Calculations on Rb2KWO3F3 (Fmm2) with DFT (r2SCAN) yield a Rb 4p PDOS per atom integrated over occupied states of 6.0, a VBM-referenced center of mass of the occupied Rb 4p partial DOS of -9.18 eV, a K 3p PDOS per atom integrated over occupied states of 6.0, a VBM-referenced center of mass of the occupied K 3p partial DOS of -11.15 eV, a W 5d PDOS per atom integrated over occupied states of 3.1 and a VBM-referenced center of mass of the occupied W 5d partial DOS of -3.97 eV. Calculations on RbCaAlTe₃ (Cmcm, #63) with r²SCAN+rVV10 shifted to the HSE06 gap yield a long-wavelength refractive index of 2.33, an ion-clamped dielectric constant of 5.42, a refractive index at 589 nm of 2.50, a long-wavelength refractive-index anisotropy of 0.076, a birefringence at 589 nm of 0.088 and a direct absorption onset at α = 1 μm⁻¹ of 2.52 eV. Calculations on C₈H₁₁NO₇ (P-1, #2) with r²SCAN+rVV10 yield a C 2p PDOS per atom integrated over occupied states of 2.4, a VBM-referenced center of mass of the occupied C 2p partial DOS of -5.79 eV, a H 1s PDOS per atom integrated over occupied states of 0.5, a VBM-referenced center of mass of the occupied H 1s partial DOS of -8.00 eV, an O 2p PDOS per atom integrated over occupied states of 4.7 and a VBM-referenced center of mass of the occupied O 2p partial DOS of -4.81 eV. With DFT (r2SCAN), we obtain for Ca2Rh5Ga2Sn (P4/mbm) a calcium 3d density of states at the Fermi energy per eV per calcium atom of 0.13, a rhodium 4d density of states at the Fermi energy per eV per rhodium atom of 0.37, a gallium 4s density of states at the Fermi energy per eV per gallium atom of 0.009, a gallium 4p density of states at the Fermi energy per eV per gallium atom of 0.19, a tin 5s density of states at the Fermi energy per eV per tin atom of 0.005 and a tin 5p density of states at the Fermi energy per eV per tin atom of 0.22. Calculations on La₃Pt₄As₄ (Immm, #71) with DFT (r2SCAN) yield a small-sphere absorption in water over the 400–700 nm range of 14 μm²/μm³ and a small-sphere absorption in water over the 700–1350 nm range of 6.6 μm²/μm³. With r²SCAN+rVV10, we obtain for Ga2SnBi2 (I4/mmm) an interband part of Im ε(ω) at a photon energy of 0.5 eV of 105, an interband part of Im ε(ω) at a photon energy of 0.75 eV of 89, an interband part of Im ε(ω) at a photon energy of 1 eV of 65, an interband part of Im ε(ω) at a photon energy of 1.25 eV of 62, an interband part of Im ε(ω) at a photon energy of 1.5 eV of 67 and an interband part of Im ε(ω) at a photon energy of 2 eV of 27. With r²SCAN+rVV10, we obtain for sodium tetrachloroiodate (C2/c, #15) an I 5p PDOS per atom integrated over occupied states of 4.0, a Cl 3p PDOS per atom integrated over occupied states of 5.4 and a VBM-referenced center of mass of the occupied Cl 3p partial DOS of -1.86 eV. With DFT (r2SCAN), we obtain for Ce2Zn5Pb (Cmcm) an EFG V_zz (Pb) of -20.8 ×10²¹ V/m² and a quadrupole asymmetry parameter for lead of 0.26.